First-principles data

Within DFT-PBEsol, PdPt2Sb2 (R-3m) (-2% uniaxial strain along [11-20]) is found to have a density of states within about 0.2 eV of the Fermi level of 0.364 states/eV per atom, an energy relative to the unstrained cell of 1.558 meV/atom and a uniaxial stress, positive in tension of -1.278 GPa.

NbPt2Ni (I4/mmm) was studied in DFT (r2SCAN), where its density of states within about 0.2 eV of the Fermi level equals 0.459 states/eV per atom, its mean Fermi velocity equals 4.633 10⁵ m/s, its shear modulus (Hill average) equals 114.0 GPa, its Young's modulus (Hill average) equals 298.6 GPa, its elastic constant C11 equals 357.5 GPa and its elastic constant C12 equals 220.0 GPa.

Within WC, InBi (P4/nmm) (remark: doubtful) is found to have a density of states within about 0.2 eV of the Fermi level of 0.266 states/eV per atom and a mean Fermi velocity of 6.010 10⁵ m/s.

Sb3Al2P3As2 (R3m) was studied in DFT-PBEsol, where its density of states within about 0.2 eV of the Fermi level equals 0.262 states/eV per atom.